Simulation summary

* melt-quenched amorphous InGaZnO4 (quench rate 270 K/ps), O atom (bonded to 1 In, 1 Ga and 2 Zn; 3.09 Å from the defect) at an O vacancy (charge +2; the missing O was bonded to 3 In; nearest metals In at 2.3 Å, In at 2.5 Å, In at 2.7 Å, In at 3.2 Å and Ga at 3.5 Å): HSE06 on r2SCAN geometries (remark: such values missed their lab check; a learned potential made the glass) ¹⁷O QCC (C_Q) -3.39 MHz
* α-cristobalite SiO2(101) with 4.9 Q³ silanols/nm², adsorbed product of the step O-H* + SiMe3(NEt2) → O-SiMe2(NEt2)* + CH4, adsorbate coverage of 0.61 per nm²: r2SCAN on r2SCAN+rVV10 geometries (remark: the product may have lower forms) adsorbate-induced VL shift vs. the surface before adsorption -0.65 eV
* Si at the Σ7 (321)[-111] symmetric tilt grain boundary in bcc Mo, substituting for Mo, 5.38 solute atoms per nm²: LAK + Landauer transport (remark: the same calculation in r2SCAN missed its lab check on pure metals' clean boundaries; the solute changed the boundary's structure; may not be converged) increase in resistance-area product over the clean boundary 0.515 fΩ m², AR 1.32 fΩ m², mean reflection coefficient for electrons 60.2 %, Landauer G/A 0.4568 ×10¹⁵ S/m²
* amorphous HfO2 with 6.7 OH per nm², C atom (in C11H24HfN3; bonded to 3 H and N; one of 6 alike) of reacted HfCp(NMe2)3 (split into C9H17HfN2 (on O) and C2H7N (with H from the slab, with no bond to the surface)), coverage 0.84 per nm²: PBEsol ΔSCF on r2SCAN+rVV10 geometries (remark: not checked against measurements; one small patch, and a learned potential made the glass; other products may be lower) carbon 1s binding energy relative to that of C bonded to 3 H and one N in cyclopentadienyl tris(dimethylamino)hafnium vapour -1.42 eV
* clean ruthenium (0001) surface, reaction Ru(cymene)(chd) → C16H21Ru* + H* (by C-H scission; Ru(cymene)(chd) = (1,3-cyclohexadiene)(p-cymene)ruthenium) at a full inhibitor layer of acetylacetone (enol) (bound by Hacac → C5H7O2* + ½ H2; 2.5 per nm²), A = 1.57 nm², P = 10 Pa: transition-state theory on optB88-vdW//r2SCAN+rVV10 (remark: not checked against measurements; the inhibitors move aside, over an unknown barrier; with estimated vibrations) activation energy of the reaction from the adsorbed state, from the local Arrhenius slope at 250 °C 1.74 eV, lg(k/s⁻¹) for the reaction starting from the adsorbed state, 250 °C -4.5, log10 of the fraction of impinging molecules that react at 250 °C -12.7